Computed values

## wurtzite GaN co-doped with Ca (16.7% of cation sites) and Hf (16.7% of cation sites), (0001) film, εxx = εyy = +2%, single SQS cell (Ga₃₂Ca₈Hf₈N₄₈)
HSE06 on r²SCAN+rVV10 geometries results
remark: this method missed its lab check
calculated bandgap energy (counting any defect levels): 2.37 eV